Simulation summary

When the (010) surface of InGaAsP (space group Pmc21) (7.2 Å film) is calculated with HSE06@PBE, the theoretical electronic band gap is 1.65 eV.
We ran r2SCAN on the Zr$_{2}$HfS$_{6}$(10-10) surface (space group P-3m1) (film 8.1 angstroms in thickness) and found that its theoretical E$_{g}$^dir is 1.610 eV.